We ran hybrid DFT (HSE06) on a zinc substitutional on magnesium in MgO (charge +1, spin 1/2, about D2h symmetry, nucleus: Mg with 6 O at 2.07 to 2.13 Å, 2.13 Å from the atom with the most spin, mean of 4 alike) (remark: the isotropic part lacks core polarization) and found that its isotropic ²⁵Mg hyperfine coupling a is 1.10 MHz and its axial ²⁵Mg hyperfine coupling b (A∥ = a + 2b) is 0.07 MHz.